First-principles data

a free-standing (010) film of 6 cation layers cut from monoclinic (P21/c) Hf0.5Zr0.5O2, Hf and Zr in alternate planes, with 1 HF taken up on each face per 27 Å² cell | HSE06 on r2SCAN+rVV10 geometries (remark: not checked against measurements) | surface energy per unit area (mean of both faces, relative to the crystal and free HF at 0 K) 0.31 J m⁻² | E<sub>form</sub> from bulk monoclinic P21/c and free molecular HF at 0 K 85.7 meV per cation | mean HF uptake energy per molecule, relative to the adsorbate-free film (negative if downhill) -1.732 eV
freestanding HfO<sub>2</sub> membrane with (011) faces and 8 cation layers, derived from the polar oIII polymorph (Pca2_1), P ∥ c, 1×2 cell, 1 O²⁻ moved (P− face → P+ face) per 74 Å² | r2SCAN+rVV10 (remark: not checked against measurements) | surface energy per unit area (mean of both faces) 1.98 J m⁻² | energy with respect to the bulk monoclinic (P21/c) phase 619.6 meV per cation | E(parent bulk) − E(monoclinic P21/c bulk) 44.8 meV per cation | vacuum level (VL) offset of the +P face with respect to the −P face -0.23 eV
a free-standing (0001) film of 6 cation layers cut from wurtzite (P63mc) AlN, 2×2 cell, with 3 × (NH2⁻ added on the positive face and H⁺ added on the negative face) per 33 Å² cell | PBEsol on r2SCAN+rVV10 geometries (remark: not checked against measurements) | surface energy per unit area (mean of both faces, relative to the crystal and free NH3 at 0 K) 0.55 J m⁻² | E − E(bulk P63mc wurtzite + free NH<sub>3</sub>) at 0 K 95.1 meV per cation | energy of reaction of the pristine film with NH<sub>3</sub>, per charge pair formed on its faces (negative if exothermic) -4.248 eV
free-standing (01-11) film of 6 cation layers cut from hexagonal (P-3m1) La2O3, hkl for a 3.9 × 3.9 × 6.1 Å cell, 2×1 in-plane cell, +5 H<sub>2</sub>O per face per 55 Å² | PBEsol on r2SCAN+rVV10 geometries (remark: the same calculation in r2SCAN+rVV10 missed its lab check) | surface energy per unit area (mean of both faces, relative to the crystal and free H2O at 0 K) -0.81 J m⁻² | mean H<sub>2</sub>O uptake energy per molecule, relative to the adsorbate-free film (negative if downhill) -1.045 eV
M-phase (P21/c) ZrO<sub>2</sub> (011) film with 10 layers of metal ions and vacuum on both sides, pristine surface | PBEsol on r2SCAN+rVV10 geometries (remark: not checked against measurements) | surface energy per unit area (mean of both faces) 1.49 J m⁻² | energy with respect to the bulk monoclinic (P21/c) phase 353.1 meV per cation | magnitude of the vacuum-level step across the film 0.00 eV
substrate-free ultrathin film of anatase-type TiO<sub>2</sub> (parent space group I41/amd, (110) orientation, 12 cation layers), pristine surface | PBEsol on r2SCAN+rVV10 geometries (remark: not checked against measurements) | surface energy per unit area (mean of both faces) 1.19 J m⁻² | magnitude of the vacuum-level step across the film 0.01 eV
Pd<sub>2</sub>Si(10-10) slab (P-62m, #189), outer planes as cut: Pd2Si/Pd/Si/Pd at depths of 0.0/1.5/1.9/2.2 Å | rev-vdW-DF2 (remark: not checked against measurements) | surface energy per unit area 1.64 J m⁻²
a free-standing (100) film of 3 cation layers cut from β (C2/m) Ga2O3, indexed on a 12.2 × 3.0 × 5.8 Å cell, bare | r2SCAN+rVV10 (remark: not checked against measurements) | surface energy per unit area (mean of both faces) 1.17 J m⁻² | energy relative to the bulk β (C2/m) phase 429.0 meV per cation | magnitude of the vacuum-level step across the film 2.05 eV
a free-standing (001) film of 16 cation layers cut from rutile (P42/mnm) GeO2, bare | PBEsol on r2SCAN+rVV10 geometries (remark: not checked against measurements) | surface energy per unit area (mean of both faces) 2.16 J m⁻² | energy with the rutile-structured bulk (P42/mnm) taken as zero 326.8 meV per cation | magnitude of the vacuum-level step across the film 0.00 eV